Calculated properties

According to r2SCAN, HgAsP [P3m1] (remark: doubtful: it relaxed to a cell whose proportions differ from the given one's by over 8%) has a bulk modulus B0 of 25 GPa. At the r²SCAN+D3(BJ)-ATM level, C16H16N2S4 [P-1] (at 4 GPa) shows a computed energy gap of 1.7 eV. According to SevenNet-l3i5 (machine-learned potential), TaNbMn [Imma] has an average volume per atom of 16 A^3/atom. At the PBEsol level, SrMg5Ge2O [Cm] shows a density of states N(E) averaged over approximately EF ± 0.2 eV of 0.256 states/eV per atom. According to PBEsol, Mg2ZnO3 [I4/mmm] (+1% biaxial strain parallel to (100)) has an energy difference ΔE with respect to the unstrained lattice of 1.934 meV/atom and a half-trace of the in-plane stress tensor (compression negative) of 3.510 GPa. According to LDA, FeCoPt [P63/mmc] (at 4.5 GPa) has a density of states N(E) averaged over approximately EF ± 0.2 eV of 0.588 states/eV per atom, a spin polarisation of the electronic states near the Fermi level of -45.10 % and a maximum local spin moment of 2.642 μ_B. At the HSE06 level, Na4AuI5 [R-3m] shows a ρ_calc of 4.684 g/cc, an average nearest-neighbor distance ⟨dNN⟩ of 3.181 Å, a unit-cell parameter a of 4.532 Å, a length of lattice vector c of 55.21 Å and a ⟨d⟩ from the Au site to its 6 NNs of 3.072 Å. At the r2SCAN level, Ba3ScFe2O9 [P-3m1] shows a computed energy gap of 0.0 eV. According to PBEsol, PdPt2Si4 [R-3m] has an average volume per atom of 16 A^3/atom. According to HSE06, Ti8FeCo3In4 [P1] has an average volume per atom of 17 A^3/atom. At the HSE06+D3(BJ) level, NbPtS4 [P2/m] shows a formation enthalpy of -0.7 eV per atom. According to PET-OMat-S (machine-learned potential), Fe3B [I-42m] (-1.2% biaxial strain parallel to (100)) has an energy difference ΔE with respect to the unstrained lattice of 2.289 meV/atom and a half-trace of the in-plane stress tensor (compression negative) of -3.270 GPa.